Calculated properties

According to r2SCAN, AuInS₂ (R3̄m) has a density of 6.543 g/cm³, a mean distance to the nearest neighbour of 2.368 Å, a lattice constant a of 3.884 Å, a lattice constant c of 21.90 Å and a mean distance from the In site to its 6 nearest neighbours of 2.628 Å.

According to HSE06, NaIrSSe (R3m) has a density of 5.898 g/cm³, a mean distance to the nearest neighbour of 2.478 Å, a lattice constant a of 3.710 Å, a lattice constant c of 23.12 Å and a mean distance from the Na site to its first shell of neighbours of 2.600 Å.